Simulation summary

## W2B3 (Imm2), (100) surface, 12.1 Å film
r2SCAN+SOC results
remark: doubtful: it includes the strain energy of another functional's geometry
surface energy σ: 3.4 J/m2

## hexagonal Rh2Zn4GeSi(11-20) surface (P-6m2), 8.1 Å thick film
GGA-PBEsol results
remark: doubtful: the cells may differ in a second way, such as a distortion that only some of them made, so their differences needn't come from the stated change
density of electronic states g(E) within roughly 0.2 eV on either side of the Fermi level: 0.282 states/eV per atom

## hexagonal Ca3Mg4(0001) surface (P63/m), 5.4 Å thick film
HSE results
remark: doubtful: it includes the strain energy of another functional's geometry
surface energy σ: 0.5 J/m2

## Zr4NiBi2 (I4/mcm), (101) surface, 11.5 Å film
HSE results
remark: doubtful: it includes the strain energy of another functional's geometry
surface energy σ: 1.4 J/m2

## α-ZrI2 (P21/m), sheet, 1 layer
HSE12 results
VBM depth below vacuum: 4.5 eV

## orthorhombic CaNiAl(010) surface (Pbcm), 3.7 Å thick film
GGA-PBEsol results
surface energy σ: 1.4 J/m2

## NiAu6Cu5 (Immm), (001) surface, 17.9 Å film
HSE results
E_vac − EF: 4.8 eV

## monoclinic NbW3S4Te4 (Pm)
rVV10 results
density of electronic states g(E) within roughly 0.4 eV on either side of the Fermi level: 0.437 states/eV per atom